{"formula": "SnTe3", "sg": "P4/mmm", "xc": "HSE06 hybrid DFT", "remark": "doubtful", "mean density of states in a window of roughly ±0.2 eV centred on EF [states/eV per atom]": 0.388, "mean Fermi speed [10⁵ m/s]": 12.62}
{"formula": "CSi7", "sg": "P-4m2", "xc": "r2SCAN meta-GGA", "mean density of states in a window of roughly ±0.2 eV centred on EF [states/eV per atom]": 0.023}
{"formula": "NiAgIr3", "sg": "Cm", "case": "on the lattice of NiAgCu3", "xc": "GGA-PBEsol", "mean density of states in a window of roughly ±0.2 eV centred on EF [states/eV per atom]": 1.005}
{"formula": "V2TeSe6", "sg": "P-31m", "case": "on the lattice of Sn2TeSe6", "xc": "LAK", "mean density of states in a window of roughly ±0.2 eV centred on EF [states/eV per atom]": 0.783, "electron spin polarization in an energy window around EF [%]": 62.09, "maximum spin magnetic moment on a single atom [μB]": 1.655}
{"formula": "Mn3IrN", "sg": "Pm-3m", "xc": "GGA-PBEsol", "remark": "not the ground state; doubtful", "mean density of states in a window of roughly ±0.2 eV centred on EF [states/eV per atom]": 1.280}
{"formula": "MoRuSi", "sg": "P-6m2", "xc": "r2SCAN meta-GGA", "mean density of states in a window of roughly ±0.2 eV centred on EF [states/eV per atom]": 0.342, "mean Fermi speed [10⁵ m/s]": 5.615, "Voigt–Reuss–Hill shear modulus [GPa]": 94.37, "Young's modulus (Voigt–Reuss–Hill average) [GPa]": 253.4, "elastic constant C11 [GPa]": 443.6, "elastic constant C12 [GPa]": 308.5}
{"formula": "SnGeS3", "sg": "P-31m", "case": "on the lattice of SnGeSe3", "xc": "r2SCAN+rVV10", "mean density of states in a window of roughly ±0.2 eV centred on EF [states/eV per atom]": 0.556}
{"formula": "MgY2Ni4Ge3", "sg": "P-4m2", "xc": "OFR2", "mean density of states in a window of roughly ±0.2 eV centred on EF [states/eV per atom]": 0.633}